{"formula": "Al at the Σ7 (111) twist grain boundary in fcc Cu", "case": "substitutional at Cu site, 0.86 solute atoms/nm²", "xc": "r2SCAN + Landauer transport", "remark": "this method missed its lab check on pure metals' clean boundaries; the solute changed the boundary's structure; may not be converged", "ΔRA relative to the clean boundary [fΩ m²]": -0.006, "specific resistance (resistance × area) [fΩ m²]": 0.0978, "average electron reflection coefficient [%]": 9.84, "conductance per area from the Landauer formula [×10¹⁵ S/m²]": 1.006}
{"formula": "Ta-substituted Σ5 (310)[001] STGB (Ni site) of CsCl-type NiAl", "case": "solute concentration per unit boundary area: 3.86 nm⁻²", "xc": "LAK + Landauer transport", "remark": "the same calculation in r2SCAN missed its lab check on pure metals' clean boundaries; may not be converged", "ΔRA relative to the clean boundary [fΩ m²]": 0.507, "specific resistance (resistance × area) [fΩ m²]": 1.10, "average electron reflection coefficient [%]": 52.4, "conductance per area from the Landauer formula [×10¹⁵ S/m²]": 0.4752}
{"formula": "N at the Σ9 symmetric tilt GB in bcc Mo with boundary plane (221) and tilt axis [11̄0]", "case": "interstitial segregant, 1.12 atoms/nm² of boundary", "xc": "PBEsol + Landauer transport", "remark": "the same calculation in r2SCAN missed its lab check on pure metals' clean boundaries; may not be converged", "ΔRA relative to the clean boundary [fΩ m²]": 0.017, "specific resistance (resistance × area) [fΩ m²]": 0.863, "average electron reflection coefficient [%]": 51.6, "conductance per area from the Landauer formula [×10¹⁵ S/m²]": 0.5986}
{"formula": "Ti at the symmetric Σ9 (221)[11̄0] tilt GB in Rh (fcc)", "case": "substitutional at Rh site, 2.31 solute atoms/nm²", "xc": "PBEsol + Landauer transport", "remark": "the same calculation in r2SCAN missed its lab check on pure metals' clean boundaries; may not be converged", "ΔRA relative to the clean boundary [fΩ m²]": 0.116, "specific resistance (resistance × area) [fΩ m²]": 0.523, "average electron reflection coefficient [%]": 54.0, "conductance per area from the Landauer formula [×10¹⁵ S/m²]": 1.032}
{"formula": "Si at the symmetric Σ9 (221)[11̄0] tilt GB in Ir (fcc)", "case": "interstitial segregant, 2.25 atoms/nm² of boundary", "xc": "PBEsol with spin–orbit coupling + Landauer transport", "remark": "the same calculation in r2SCAN missed its lab check on pure metals' clean boundaries; may not be converged", "ΔRA relative to the clean boundary [fΩ m²]": 0.062, "specific resistance (resistance × area) [fΩ m²]": 0.734, "average electron reflection coefficient [%]": 57.9, "conductance per area from the Landauer formula [×10¹⁵ S/m²]": 0.7892}
{"formula": "interstitial C at the asymmetric 86° grain boundary (8 -9 1 5)/(4 -3 -1 -15) in hcp Ru", "case": "site ranked 71 of 84 from the most stable by a learned potential, 0.97 solute atoms per nm²", "xc": "PBEsol + Landauer transport", "remark": "the same calculation in r2SCAN missed its lab check on pure metals' clean boundaries", "ΔRA relative to the clean boundary [fΩ m²]": 0.031, "specific resistance (resistance × area) [fΩ m²]": 0.847, "electron reflection coefficient R (mean), (8 9̄ 1 5) side incidence [%]": 55.1, "electron reflection coefficient R (mean), (4 3̄ 1̄ 1̄5) side incidence [%]": 60.9, "conductance per area from the Landauer formula [×10¹⁵ S/m²]": 0.6851}
{"formula": "Σ3 (112)[11̄0] symmetric tilt grain boundary of CsCl-structured RuAl with substitutional P on Al sites", "case": "solute concentration per unit boundary area: 4.59 nm⁻²", "xc": "PBEsol + Landauer transport", "remark": "the same calculation in r2SCAN missed its lab check on pure metals' clean boundaries; the solute hardly binds there; the solute's site lies off the boundary plane; may not be converged", "ΔRA relative to the clean boundary [fΩ m²]": 0.203, "specific resistance (resistance × area) [fΩ m²]": 0.825, "average electron reflection coefficient [%]": 53.0, "conductance per area from the Landauer formula [×10¹⁵ S/m²]": 0.6426}